Formula & Case & Theory & Remark & Result \\
\hline
Hf(NEtMe)4 adsorbed on chlorinated monoclinic HfO2(-111), with 2.3 terminal Cl and 6.9 bridging Cl per nm² & coverage 0.76 per nm², intact & r2SCAN+rVV10 & - & energy cost of deforming the surface to its adsorbed geometry 0.01 eV; ΔE_def of the adsorbate 0.09 eV; interaction energy between the distorted adsorbate and distorted surface -0.94 eV; Ec^nl contribution to E_ads -0.73 eV \\
SiH3(NiPr2) adsorbate on the clean (110) face of rutile-structured TiO2 & molecular adsorption, coverage 0.87 nm⁻² & r2SCAN+rVV10 & at best metastable, as a reacted form is lower in r2SCAN+rVV10 & energy cost of deforming the surface to its adsorbed geometry 0.09 eV; ΔE_def of the adsorbate 0.09 eV; interaction energy between the distorted adsorbate and distorted surface -1.19 eV; Ec^nl contribution to E_ads -0.52 eV \\
O2 on θ = 0.25 ML O (fcc hollows, 2×2) on Pt(111) & molecular adsorption, coverage 0.94 nm⁻² & r2SCAN+rVV10 & - & energy cost of deforming the surface to its adsorbed geometry 0.05 eV; ΔE_def of the adsorbate 0.05 eV; interaction energy between the distorted adsorbate and distorted surface -0.49 eV; Ec^nl contribution to E_ads -0.19 eV; change in zero-point energy upon adsorption 0.03 eV; largest harmonic wavenumber of the adsorbed species 1313 cm-1 \\
CH4 adsorbed on Si(111), with one OH on each top Si atom & coverage 0.87 per nm², intact & r2SCAN+rVV10 & an idealized termination & energy cost of deforming the surface to its adsorbed geometry 0.01 eV; ΔE_def of the adsorbate 0.00 eV; interaction energy between the distorted adsorbate and distorted surface -0.14 eV; Ec^nl contribution to E_ads -0.07 eV; change in zero-point energy upon adsorption 0.03 eV; largest harmonic wavenumber of the adsorbed species 3140 cm-1 \\
GaMe3 adsorbed on GaN(0001), with H on three in four of the top Ga atoms & molecular adsorption, coverage 0.95 nm⁻² & r2SCAN+rVV10 & the slab has an unscreened polarization field; at best metastable, as a reacted form is lower in r2SCAN+rVV10; a bond of the surface opens & energy cost of deforming the surface to its adsorbed geometry 0.97 eV; ΔE_def of the adsorbate 1.55 eV; interaction energy between the distorted adsorbate and distorted surface -3.76 eV; Ec^nl contribution to E_ads -0.50 eV \\
ZrCl4/β-Si3N4(10-10) adsorption system, bare surface & molecular adsorption, coverage 0.76 nm⁻² & r2SCAN+rVV10 & the gap nearly closes, so it's sensitive to the cell and method; at best metastable, as a reacted form is lower in r2SCAN+rVV10 & energy cost of deforming the surface to its adsorbed geometry 0.26 eV; ΔE_def of the adsorbate 0.13 eV; interaction energy between the distorted adsorbate and distorted surface -1.17 eV; Ec^nl contribution to E_ads -0.36 eV; change in zero-point energy upon adsorption 0.02 eV; largest harmonic wavenumber of the adsorbed species 450 cm-1 \\
Cl2 adsorbate on a clean AlN(10-10) substrate & molecular adsorption, coverage 1.08 nm⁻² & r2SCAN+rVV10 & at best metastable, as a reacted form is lower in r2SCAN+rVV10 & energy cost of deforming the surface to its adsorbed geometry 0.19 eV; ΔE_def of the adsorbate 0.44 eV; interaction energy between the distorted adsorbate and distorted surface -1.91 eV; Ec^nl contribution to E_ads -0.17 eV; change in zero-point energy upon adsorption 0.02 eV; largest harmonic wavenumber of the adsorbed species 371 cm-1 \\